Computed values

Q: What does DFT-HSE06 give for a neutral missing carbon atom (site 5 of 5) in NbSi4C5 in #156 (70-atom cell, from the pure elements) (remark: doubtful: it includes the strain energy of another functional's geometry)?
A: The formation enthalpy is 4.17 eV.